Simulation summary

Task: estimate the DD-PBE0 on HSE06 geometries result for Ca on Al's site next to N on O's site in α-Al2O3 (space group R-3c) (charge -1, spin 1/2, about C1 symmetry, nucleus: Ca with 5 O at 2.07 to 2.29 Å and 1 N at 2.31 Å, part of the defect, 2.31 Å from the atom with the most spin).
Answer: eQV_zz/h for ⁴³Ca -4.46 MHz and spin density integrated over the atom's Voronoi cell 0.028 electrons

Task: estimate the PBEsol on HSE06 geometries result for Ca on Ga's site next to In on Ga's site in wurtzite GaN (space group P63mc) (charge +1, spin 1, about Cs symmetry, nucleus: Ca with 5 N at 2.19 to 2.90 Å, part of the defect, 2.26 Å from the atom with the most spin).
Answer: eQV_zz/h for ⁴³Ca 2.06 MHz and spin density integrated over the atom's Voronoi cell 0.056 electrons

Q: What does PBEsol on HSE06 geometries give for Ca on Hf's site next to Nb on Hf's site in monoclinic HfO2 (space group P21/c) (charge -2, spin 1/2, about C1 symmetry, nucleus: Ca with 7 O at 2.21 to 2.41 Å, part of the defect, 3.26 Å from the atom with the most spin)?
A: The eQV_zz/h for ⁴³Ca is -1.47 MHz and the spin density integrated over the atom's Voronoi cell is 0.001 electrons.

Q: What does DFT-HSE06 give for Ca on Al's site next to Li on Al's site in wurtzite AlN (space group P63mc) (charge -2, spin 1/2, about Cs symmetry, nucleus: Ca with 5 N at 2.16 to 2.78 Å, part of the defect, 2.16 Å from the atom with the most spin)?
A: The eQV_zz/h for ⁴³Ca is 2.01 MHz, the η_Q is 0.46, the spin density integrated over the atom's Voronoi cell is 0.043 electrons, the PAW-sphere s spin population of the atom is 0.007 electrons, the integrated p spin density inside the atomic PAW sphere is 0.012 electrons and the N_d↑ − N_d↓ in the atom's PAW sphere is 0.028 electrons.

Task: estimate the DFT-HSE06 result for Ca on Zr's site next to a vacancy of O in monoclinic ZrO2 (space group P21/c) (charge -1, spin 1/2, on the O site with 3 Zr at a mean 2.09 Å, about C1 symmetry, nucleus: Ca with 6 O at 2.19 to 2.36 Å, part of the defect, 4.06 Å from the atom with the most spin).
Answer: eQV_zz/h for ⁴³Ca -4.81 MHz, η_Q 0.46, spin density integrated over the atom's Voronoi cell 0.108 electrons, PAW-sphere s spin population of the atom 0.007 electrons, integrated p spin density inside the atomic PAW sphere 0.003 electrons and N_d↑ − N_d↓ in the atom's PAW sphere 0.015 electrons